Computed values

formula & symmetry & system & theory & remark & ordinary low-field Hall coefficient RH for B ∥ a at 295 K (negative for electrons) [×10⁻¹⁰ m³/C] & RH (ordinary, B → 0, B ∥ c, T = 295 K, negative if electron-like) [×10⁻¹⁰ m³/C] & direction-averaged ordinary low-field Hall coefficient RH at 295 K (negative for electrons) [×10⁻¹⁰ m³/C] \\
\hline
Ni3Sn-type LaAl3 & P63/mmc & r2SCAN structure & LAK + Boltzmann transport with a constant relaxation time & the same calculation in r2SCAN missed its lab check on Hall coefficients for a constant mean free path; the mean Hall coefficient's sign depends on the scattering that is assumed; so anisotropic that a polycrystal's value can lie far from the mean & 5.06 & 3.26 & 4.46 \\